Calculated properties

DFT-r2SCAN gives Y3CuGa3Sn2 (P-62m) an average interband ε₂ between 800 and 2500 nm of 28. DFT-r2SCAN gives Pd5Zn2Al (I4/mmm) an average interband ε₂ between 800 and 2500 nm of 33. r2SCAN+rVV10 gives SrZrSb2 (R-3m) an average interband ε₂ between 800 and 2500 nm of 17. DFT-r2SCAN gives Pd5AlSn (P4/mmm) an average interband ε₂ between 800 and 2500 nm of 28. DFT-r2SCAN gives ScIn (P4/mmm) an average interband ε₂ between 800 and 2500 nm of 23. DFT-r2SCAN predicts that Ba2Pd6SbP (R-3m) has an average interband ε₂ between 800 and 2500 nm of 20. DFT-r2SCAN gives ZrNiAl5 (P4/mmm) an average interband ε₂ between 800 and 2500 nm of 26. DFT-r2SCAN gives Nb5RhIr4 (P4/mmm) an average interband ε₂ between 800 and 2500 nm of 19. DFT-r2SCAN gives ZrNi2ZnAl4 (I4/mmm) an average interband ε₂ between 800 and 2500 nm of 28. DFT-r2SCAN gives PrRu2Si2 (I4/mmm) an average interband ε₂ between 800 and 2500 nm of 20. DFT-r2SCAN predicts that CaAu10Bi (Pmmm) has an average interband ε₂ between 800 and 2500 nm of 45. DFT-r2SCAN gives Sr2MgGa4Al3 (P-4m2) an average interband ε₂ between 800 and 2500 nm of 23. r2SCAN+rVV10 gives CoSnSe3 (P21/m) an average interband ε₂ between 800 and 2500 nm of 16. DFT-r2SCAN predicts that ZrTi2Zn (P4/mmm) has an average interband ε₂ between 800 and 2500 nm of 50. DFT-r2SCAN predicts that RuGe (Pnma) has an average interband ε₂ between 800 and 2500 nm of 19. DFT-r2SCAN predicts that HfZrZn (I4mm) has an average interband ε₂ between 800 and 2500 nm of 26.